First-principles data

crystal, space group, functional, energy of formation [eV per atom]
Pb2Bi2Se5, P-3m1, HSE06+D3, -0.50